Computed values

rev-vdW-DF2 gives the reaction Hf(CH3O)(MeCp)2(CH3)* → Hf(MeCp)2(CH3)* + CH3O* on Si-terminated HfSi(210) (axes b < c < a) (remark: this method missed its lab check; DFT didn't follow the whole path) an energy barrier for the surface reaction from the adsorbed initial state of 0.37 eV and a transition-state energy referenced to the vapour-phase reactant of -1.54 eV.
r2SCAN+rVV10//rev-vdW-DF2 predicts that the reaction SiH2I2* → SiHI2* + H* on Co/Si-terminated CoSi(100) precovered with 1.9 (Cp) per nm² (supercell area of 1.56 nm²) (remark: the same calculation in rev-vdW-DF2 missed its lab check on clean surfaces' barriers; it may split as it lands; the slab's lower magnetic state isn't used) has an energy barrier for the surface reaction from the adsorbed initial state of 0.44 eV.
r2SCAN+rVV10//rev-vdW-DF2 gives SiH2Cl2(ads) → SiHCl2(ads) + H(ads) on CoSi2(111) (Si termination, Cl precoverage 9.0 nm⁻²) (supercell area of 1.12 nm²) (remark: the same calculation in rev-vdW-DF2 missed its lab check on clean surfaces' barriers; the surface itself rearranges; the layer rearranges into a higher form than its reference, and a lower one may exist; may include a further rebuilding of the surface; a lower path may have been missed) an energy barrier for the surface reaction from the adsorbed initial state of 2.64 eV, a reverse activation barrier from the separately adsorbed products of 2.34 eV and a transition-state energy referenced to the vapour-phase reactant of 2.36 eV.
r2SCAN+rVV10//rev-vdW-DF2 gives NiN_ads → Ni_ads + N_ads on Ni2Al3(10-11), Al-terminated (remark: the same calculation in rev-vdW-DF2 missed its lab check; the saddle has no imaginary mode on a rigid slab; the saddle is mainly another motion than the bond's breaking) an energy barrier for the surface reaction from the adsorbed initial state of 0.02 eV.
r2SCAN+rVV10//rev-vdW-DF2 predicts that the reaction cyclo[CH(O)CHCHCHCHCH]* → C6H6* + O* on Ir(100) (remark: the same calculation in rev-vdW-DF2 missed its lab check) has an energy barrier for the surface reaction from the adsorbed initial state of 0.35 eV.
optB88-vdW//rev-vdW-DF2 predicts that the reaction Ru(chd)(CO)3* → Ru(CO)3* + chd* on Al-terminated RuAl(100) precovered with 1.9 CH3CH(CH2)CH3 per nm² (1.61 nm² cell, chd: 1,3-cyclohexadiene) (remark: the same calculation in rev-vdW-DF2 missed its lab check on clean surfaces' barriers; a lower path may have been missed; DFT didn't follow the whole path) has an energy barrier for the surface reaction from the adsorbed initial state of 0.63 eV.
optB88-vdW//rev-vdW-DF2 predicts that the reaction SiH2Cl2* → SiHCl2* + H* on Ni-terminated δ-Ni2Si(100) (axes b < a < c) precovered with 5.7 Cl per nm² (supercell area of 1.05 nm²) (remark: the same calculation in rev-vdW-DF2 missed its lab check on clean surfaces' barriers; the layer rearranges into a higher form than its reference, and a lower one may exist) has an energy barrier for the surface reaction from the adsorbed initial state of 0.34 eV and a reverse activation barrier from the separately adsorbed products of 0.50 eV.
optB88-vdW//rev-vdW-DF2 gives the reaction SiH2F* → SiHF* + H* on Ni/Si-terminated NiSi(010) (axes b < a < c) (remark: the same calculation in rev-vdW-DF2 missed its lab check; a bond is so stretched that an adsorbate may be little more than its pieces; the saddle has no imaginary mode on a rigid slab; the barrier may be too low, as DFT didn't follow the whole path) an energy barrier for the surface reaction from the adsorbed initial state of 0.09 eV.
rev-vdW-DF2 gives the reaction Si3H8* → SiH3SiHSiH3* + H* on Si-terminated tetragonal MoSi2(112) precovered with 4.0 N(CH3)2 per nm² (1.24 nm² cell) (remark: this method missed its lab check on clean surfaces' barriers) an energy barrier for the surface reaction from the adsorbed initial state of 1.18 eV, a reverse activation barrier from the separately adsorbed products of 1.26 eV, a transition-state energy referenced to the vapour-phase reactant of 0.73 eV and a transition-state energy relative to that on the clean surface, both referenced to the gas phase of 0.90 eV.
rev-vdW-DF2 gives the reaction MoCp(CO)2(NO)* → Mo(CO)2(NO)* + (Cp)* on Mo(110) precovered with 4.6 NH per nm² (supercell area of 1.75 nm²) (remark: this method missed its lab check on clean surfaces' barriers; an adsorbed state may be short-lived; the barrier may be far too high, as the path may not begin at the reactant's lowest pose; DFT didn't follow the whole path) an energy barrier for the surface reaction from the adsorbed initial state of 2.58 eV.
r2SCAN+rVV10//rev-vdW-DF2 predicts that the reaction NH3* → NH2* + H* on Al/Co-terminated CoAl(110) precovered with 3.3 I per nm² (0.91 nm² cell) (remark: the same calculation in rev-vdW-DF2 missed its lab check on clean surfaces' barriers; the slab's lower magnetic state isn't used) has an energy barrier for the surface reaction from the adsorbed initial state of 0.88 eV, a reverse activation barrier from the separately adsorbed products of 1.55 eV and a transition-state energy relative to that on the clean surface, both referenced to the gas phase of -0.17 eV.
rev-vdW-DF2 gives CH3C(a) → CH3(a) + C(a) on the rhodium (100) surface (remark: this method missed its lab check) an energy barrier for the surface reaction from the adsorbed initial state of 1.16 eV.
RPBE//rev-vdW-DF2 predicts that dissociation of adsorbed CH3C(CH)CH3 into CH3C(C)CH3* and H* on Si-terminated Mo5Si3(110) has an energy barrier for the surface reaction from the adsorbed initial state of 0.91 eV.
optB88-vdW//rev-vdW-DF2 predicts that the reaction Ni(CH3CH(CH2)NCHCHNCH(CH3)CH3)(iPr-dad)* → Ni(iPr-dad)* + CH3CH(CH2)NCHCHNCH(CH3)CH3* on Al-terminated NiAl(100) (iPr-dad: 1,4-diisopropyl-1,4-diazabutadiene) (remark: the same calculation in rev-vdW-DF2 missed its lab check; the saddle has no imaginary mode on a rigid slab; DFT didn't follow the whole path) has an energy barrier for the surface reaction from the adsorbed initial state of 0.79 eV.
rev-vdW-DF2 predicts that HCOOH(ads) → HCOO(ads) + H(ads) on chd-precovered (1.2 nm⁻²) Ru(10-15) (1.69 nm² cell, chd: 1,3-cyclohexadiene) (remark: this method missed its lab check on clean surfaces' barriers) has an energy barrier for the surface reaction from the adsorbed initial state of 0.32 eV and a reverse activation barrier from the separately adsorbed products of 1.59 eV.
optB88-vdW//rev-vdW-DF2 gives the reaction Cu(hfac)(cod)* → Cu(CF3C(O)CC(CF3)O)(cod)* + H* on Al/Cu-terminated θ-CuAl2(101) (cod: 1,5-cyclooctadiene, hfac: hexafluoroacetylacetonate) (remark: the same calculation in rev-vdW-DF2 missed its lab check; the surface itself rearranges; the barrier may be too low, as DFT didn't follow the whole path; a much lower path may exist; it probably has a faster way to split) an energy barrier for the surface reaction from the adsorbed initial state of 1.96 eV and a transition-state energy referenced to the vapour-phase reactant of -0.72 eV.
rev-vdW-DF2 gives the reaction Sc(acac)3* → Sc(acac)2* + acac* on Al/Sc-terminated Al3Sc(111) precovered with 3.4 C2H5 per nm² (2.03 nm² cell, acac: acetylacetonate) (remark: this method missed its lab check on clean surfaces' barriers; the layer rearranges into a higher form than its reference, and a lower one may exist; DFT didn't follow the whole path) an energy barrier for the surface reaction from the adsorbed initial state of 0.85 eV.
rev-vdW-DF2 gives the reaction Hf(NH2)(Cp)* → Hf(NH2)* + (Cp)* on Hf/N-terminated HfN(100) (remark: this method missed its lab check; the saddle has no imaginary mode on a rigid slab; close to its periodic image, so may depend on the cell's size; DFT didn't follow the whole path) an energy barrier for the surface reaction from the adsorbed initial state of 1.81 eV.
rev-vdW-DF2 predicts that the reaction Al(CH3)2(Cp)* → Al(CH3)(Cp)* + CH3* on Al-terminated D023-ZrAl3(110) (remark: this method missed its lab check; the saddle has no imaginary mode on a rigid slab) has an energy barrier for the surface reaction from the adsorbed initial state of 0.00 eV and a transition-state energy referenced to the vapour-phase reactant of -1.44 eV.
RPBE//rev-vdW-DF2 predicts that SiHCl3* dissociation to SiHCl2* + Cl* on the (10-12) face of Si-terminated TaSi2 carrying 7.9 CH3 per nm² (supercell area of 1.53 nm²) (remark: the surface itself rearranges; the layer has a lower arrangement that the search missed; the barrier may be too high, as the path starts above the reactants' lowest state; the layer rearranges into a higher form than its reference, and a lower one may exist; the barrier may be too low, as DFT didn't follow the whole path; the reactant is unbound in this method, so this means little) has an energy barrier for the surface reaction from the adsorbed initial state of 2.35 eV.
optB88-vdW//rev-vdW-DF2 predicts that the reaction Ti(CH3)CpCl2* → TiCpCl2* + CH3* on Al-terminated Al3Ti(110) (remark: the same calculation in rev-vdW-DF2 missed its lab check) has an energy barrier for the surface reaction from the adsorbed initial state of 0.72 eV.
optB88-vdW//rev-vdW-DF2 gives the reaction C2H2* → CHC* + H* on Sc/Si-terminated ScSi(010) (axes c < a < b) (remark: the same calculation in rev-vdW-DF2 missed its lab check) an energy barrier for the surface reaction from the adsorbed initial state of 0.90 eV and a transition-state energy referenced to the vapour-phase reactant of -1.15 eV.
rev-vdW-DF2 gives AlCl4* dissociating to AlCl3* + Cl* on Al/Cu-terminated η2-CuAl(001) (b < c < a) (remark: this method missed its lab check) an energy barrier for the surface reaction from the adsorbed initial state of 0.05 eV.